Mn4PdPt [R-3m]
functional: RPBE
remark: not the ground state
average DOS within approximately ±0.2 eV of the Fermi level: 0.802 states/eV per atom
spin polarisation near the Fermi level: -59.53 %
maximum site-projected spin moment: 3.938 μB

B1 hafnium monocarbide, under +3.38% shear between [001] and [110]
functional: DFT (r2SCAN)
average DOS within approximately ±0.2 eV of the Fermi level: 0.124 states/eV per atom
strain-induced change in total energy: 8.547 meV/atom
tangential stress: 6.485 GPa

rock salt OSm, 6 GPa
functional: DFT-PBE
average DOS within approximately ±0.2 eV of the Fermi level: 3.258 states/eV per atom
average vF: 0.611 10⁵ m/s
spin polarisation near the Fermi level: 95.25 %
maximum site-projected spin moment: 5.475 μB

Hg2Pb3Te5 [C2/m], under biaxial strain of +1.2% in the (100) plane
functional: DFT-PBEsol
average DOS within approximately ±0.2 eV of the Fermi level: 0.311 states/eV per atom
strain-induced change in total energy: 1.464 meV/atom
average of the two in-plane principal stresses (tension taken as positive): 0.640 GPa

CsCl-type AuMg
functional: revPBE+D3(BJ)
average DOS within approximately ±0.2 eV of the Fermi level: 0.273 states/eV per atom
average vF: 13.44 10⁵ m/s

NbMoS4 [P-6m2]
functional: rev-vdW-DF2
average DOS within approximately ±0.2 eV of the Fermi level: 0.442 states/eV per atom

TaWN2 [P-3m1]
functional: DFT (r2SCAN)
average DOS within approximately ±0.2 eV of the Fermi level: 0.393 states/eV per atom
average vF: 6.220 10⁵ m/s

Ni2SSc2Sn [R3m], +2% biaxial (0001) strain at constant perpendicular cell length
functional: DFT-PBEsol
remark: doubtful
average DOS within approximately ±0.2 eV of the Fermi level: 0.146 states/eV per atom

hcp nickel
functional: DFT-PBEsol
average DOS within approximately ±0.2 eV of the Fermi level: 1.979 states/eV per atom
spin polarisation near the Fermi level: -82.97 %
maximum site-projected spin moment: 0.697 μB
experimental value: Ni (fcc, Fm-3m): ordered moment = 0.6 μB (for Ni, 0 K, neutron diffraction)

ordered Si2.5Ge0.5C2 [R3m]
functional: DFT (LDA)
average DOS within approximately ±0.2 eV of the Fermi level: 0.189 states/eV per atom

AgGa [Pm-3m]
functional: WC
average DOS within approximately ±0.2 eV of the Fermi level: 0.358 states/eV per atom
average vF: 11.57 10⁵ m/s

AlCSiTa [R3m]
functional: DFT-PBE
average DOS within approximately ±0.2 eV of the Fermi level: 0.269 states/eV per atom
average vF: 6.313 10⁵ m/s

SnGe [P63mc], -1.2% uniaxial strain along [0001]
functional: DFT-PBE
average DOS within approximately ±0.2 eV of the Fermi level: 0.034 states/eV per atom

cubic Heusler GaMnNi2, under biaxial strain of +1.5% in the (111) plane
functional: DFT-PBEsol
average DOS within approximately ±0.2 eV of the Fermi level: 0.687 states/eV per atom
average vF: 4.197 10⁵ m/s
spin polarisation near the Fermi level: -31.71 %
maximum site-projected spin moment: 3.218 μB
strain-induced change in total energy: 6.260 meV/atom
average of the two in-plane principal stresses (tension taken as positive): 5.531 GPa
experimental value: unstrained GaMnNi2 (Fm-3m): ordered moment = 3.05 μB (for Mn, 220 K, powder neutron diffraction)

SiC [I-4m2], +2% biaxial strain in the (001) plane, other dimensions held
functional: DFT (r2SCAN)
average DOS within approximately ±0.2 eV of the Fermi level: 0.256 states/eV per atom
average of the two in-plane principal stresses (tension taken as positive): 6.128 GPa

WTiSe4 [P-6m2]
functional: rev-vdW-DF2
average DOS within approximately ±0.2 eV of the Fermi level: 0.262 states/eV per atom

O6TeW [Pmm2]
functional: DFT-PBEsol
remark: doubtful
average DOS within approximately ±0.2 eV of the Fermi level: 0.087 states/eV per atom

Ge2LaO6Ta [P4/mmm]
functional: DFT-PBEsol
average DOS within approximately ±0.2 eV of the Fermi level: 0.283 states/eV per atom

C2N3Zr5 [C2/m], under +5.4% shear between [010] and [100]
functional: DFT (r2SCAN)
average DOS within approximately ±0.2 eV of the Fermi level: 0.235 states/eV per atom
strain-induced change in total energy: 22.39 meV/atom
tangential stress: 10.64 GPa

CrTiN2 [P4/mmm], +3.6% uniaxial strain along [001], other dimensions held
functional: DFT (r2SCAN)
average DOS within approximately ±0.2 eV of the Fermi level: 0.331 states/eV per atom
average vF: 5.685 10⁵ m/s
spin polarisation near the Fermi level: -11.84 %
maximum site-projected spin moment: 2.787 μB
strain-induced change in total energy: 19.35 meV/atom
stress along the uniaxial loading direction (positive for tension): 17.05 GPa

ScRe5Sn2C2 [I4/mmm], on the lattice of ScMn5Sn2C2
functional: DFT (r2SCAN)
average DOS within approximately ±0.2 eV of the Fermi level: 0.649 states/eV per atom

Al4Ni3Pt [Pm]
functional: DFT-PBE
average DOS within approximately ±0.2 eV of the Fermi level: 0.350 states/eV per atom

Au5Eu [P6/mmm]
functional: DFT-PBEsol
remark: doubtful
average DOS within approximately ±0.2 eV of the Fermi level: 1.191 states/eV per atom

YZn5 [P6/mmm]
functional: optB88-vdW
average DOS within approximately ±0.2 eV of the Fermi level: 0.321 states/eV per atom